Compound & Symmetry & System & Functional & Remark & Result \\
\hline
InSbTe3 & - & isolated sheet, both in-plane lattice constants changed by +3.2% & MS2 & doubtful & electron affinity (EA) 5.0 eV \\
CdCs2Te2O6 & R-3m & - & SevenNet-0+D3(BJ) (machine-learned potential) & - & shear modulus (VRH average) 16.31 GPa; polycrystalline Young's modulus (Hill) 43.34 GPa; C11 75.43 GPa; C12 34.05 GPa; C13 24.46 GPa; C33 65.29 GPa \\
GeZrO4 & R-3m & cell parameters taken from HfZrO4 & PBEsol & - & mh* (harmonic average over directions) 1.262 mₑ \\
Ta2Nb2AsBi3 & C2 & +1% equibiaxial strain in (001) & LDA & - & volume per atom 21 Å^3/atom \\